Sc(CH3NC(CH3)NCH2)(Me-amd)2 adsorbed on Sc/Si-terminated ScSi(010) (axes c < a < b), Me-amd: N,N'-dimethylacetamidinate / rev-vdW-DF2 (remark: the program warned about an electronic state) / shortest Sc-Si distance (adsorbate Sc, surface Si) 2.87 Å / shortest Sc_ads–Sc_surf distance 3.35 Å / shortest C-Sc distance (adsorbate C, surface Sc) 2.34 Å / shortest N-Sc distance (adsorbate N, surface Sc) 2.26 Å / longest intra-adsorbate Sc-N bond length 2.41 Å / longest intra-adsorbate C-N bond length 1.47 Å